{"formula": "Pt₂Te", "sg": "P6₃/mmc, no. 194", "case": "+4.5% uniaxial strain along [1-100], other dimensions held", "xc": "BEEF-vdW", "computed energy gap [eV]": 0.00}
{"formula": "Co₂Fe₈GeSn", "sg": "I4/mmm, no. 139", "xc": "DFT-PBEsol", "lowest zone-center optical phonon frequency (negative if imaginary) [cm^-1]": 124.4}
{"formula": "Al₆NbZr", "sg": "Cmmm, no. 65", "xc": "r2SCAN-L", "heat of formation [eV per atom]": -0.46}
{"formula": "CuMgNiY", "sg": "F4̄3m, no. 216", "xc": "DFT (LDA)", "average DOS within approximately ±0.2 eV of the Fermi level [states/eV per atom]": 0.624, "⟨vF⟩ [10⁵ m/s]": 5.527}
{"formula": "Mg₂O₄V", "sg": "C2/m, no. 12", "xc": "HISS", "remark": "doubtful", "electron effective mass m* [m₀]": 4.72}
{"formula": "Cs2Zn2SnTe4", "sg": "C2/m", "xc": "DFT-PBEsol", "atomic volume [Å³/atom]": 34.6}
{"formula": "PdTa₂", "sg": "P4/nmm, no. 129", "case": "at 2 GPa", "xc": "optB86b-vdW", "average DOS within approximately ±0.2 eV of the Fermi level [states/eV per atom]": 0.806}
{"formula": "Br₃Cl₃STl₂", "sg": "Fmm2, no. 42", "xc": "PET-OMAD-S (machine-learned potential)", "maximum phonon frequency at Γ (simulation cell) [cm^-1]": 325.9}
{"formula": "MgO₆Zn₅", "sg": "P3̄m1, no. 164", "case": "-0.5% uniaxial strain along [0001]", "xc": "DFT-r2SCAN", "total (electronic + ionic) dielectric constant": 20.7}
{"formula": "AlGaSe₃SrTe", "sg": "Aem2, no. 39", "xc": "DFT-r2SCAN", "atomic volume [Å³/atom]": 28.9}
{"formula": "La₃Sb₄Sc₄Y", "sg": "I4mm, no. 107", "xc": "HISS", "atomic volume [Å³/atom]": 27.7}
{"formula": "AsBa₂Ca₄P₂Sb", "sg": "I4mm, no. 107", "xc": "LAK", "computed energy gap [eV]": 2.04}
{"formula": "CaGaPt₂Ti", "sg": "I4̄m2, no. 119", "xc": "PET-MAD-S 1.6 (machine-learned potential)", "single-crystal elastic constant C44 [GPa]": 39.93, "isotropic Poisson ratio (VRH)": 0.357, "longitudinal wave speed cL in a polycrystal [km s⁻¹]": 4.140, "vt (polycrystal) [km s⁻¹]": 1.952, "elastic-constant Debye temperature TD [K]": 244.2}
{"formula": "S₂Se₄Zr₃", "sg": "R3, no. 146", "case": "at 1 GPa", "xc": "vdW-DF3-opt1", "atomic volume [Å³/atom]": 23.1}
{"formula": "cubic BaZrO3", "sg": "Pm-3m", "case": "-1% uniaxial strain along [001]", "xc": "GW (G0W0 from HSE06)", "computed energy gap [eV]": 5.15, "measured": "unstrained BaZrO3 (cubic perovskite, Pm-3m): band gap = 5.3 eV"}
{"formula": "Al₃CoGe₂Nb₃", "sg": "P6̄2m, no. 189", "xc": "MACE-MPA-0 (machine-learned potential)", "atomic volume [Å³/atom]": 15.3}